Calculated properties

According to transition-state theory on r²SCAN+rVV10, the etch step (*Si)2SiCl2 + Cl2(g) → (*Si)SiCl3 + *SiCl (Cl2 breaking the Si-Si back bond; once the site has reacted with 1 Cl2) on Si(100)-(2×1), with one Cl on each dimer atom (1.18 nm² cell) (remark: this method missed its lab check on barriers; a lower path may exist; includes the strain of a crowded layer) has a log10 of the rate of crossing the barrier in s⁻¹ (from the gas at 1 Torr, per free site, 25 °C) of -5.4, a log10 of the rate of crossing the barrier in s⁻¹ (from the gas at 1 Torr, per free site, 250 °C) of -2.1, a log10 of the rate of crossing the barrier in s⁻¹ (from the gas at 1 Torr, per free site, 600 °C) of -0.2, a log10 of the rate constant of crossing the barrier in s⁻¹ (from the adsorbed state, 25 °C) of 1.1 and a log10 of the rate constant of crossing the barrier in s⁻¹ (from the adsorbed state, 250 °C) of 5.6.
At the transition-state theory on ωB97M-V//r²SCAN+rVV10 level, the ligand transfer F* + HCl → Cl* + HF, which hands Cl to a top Si atom (originally bonded to 3 O and 1 F) on α-cristobalite SiO₂(101) with an F coverage of 4.9 nm⁻² (surface unit cell of 1.63 nm²) (remark: r2SCAN+rVV10 missed its lab check on barriers) shows a log10 of the rate of crossing the barrier in s⁻¹ (from the gas at 1 Torr, per free site, 150 °C) of -17.6, a log10 of the rate of crossing the barrier in s⁻¹ (from the gas at 1 Torr, per free site, 250 °C) of -13.7, a log10 of the rate of crossing the barrier in s⁻¹ (from the gas at 1 Torr, per free site, 350 °C) of -11.0, a log10 of the rate constant of crossing the barrier in s⁻¹ (from the adsorbed state, 150 °C) of -11.1, a log10 of the rate constant of crossing the barrier in s⁻¹ (from the adsorbed state, 250 °C) of -6.9 and a log10 of the rate constant of crossing the barrier in s⁻¹ (from the adsorbed state, 350 °C) of -4.1.